Computed values

amorphous In-Ga-Zn-O (In:Ga:Zn = 2:1:3), O atom (bonded to 3 In and 1 Zn at 1.99 to 2.37 Å), quenched structure 3, no defects; r²SCAN with semicore states (remark: such values missed their lab check; a learned potential made the glass); oxygen-17 quadrupolar coupling C_Q 2.18 MHz
amorphous In-Ga-Zn-O (In:Ga:Zn = 2:3:1), O atom (bonded to 1 In and 3 Ga; 2.86 Å from the defect) at an O vacancy holding two H (charge 0; as two H on metals; the missing O was bonded to 1 In, 2 Ga and 1 Zn; nearest metals Ga at 2.0 Å, Ga at 2.2 Å, In at 2.3 Å, Zn at 2.8 Å and Ga at 3.4 Å); r2SCAN (remark: such values missed their lab check; a learned potential made the glass); oxygen-17 quadrupolar coupling C_Q -2.71 MHz; ηQ 0.82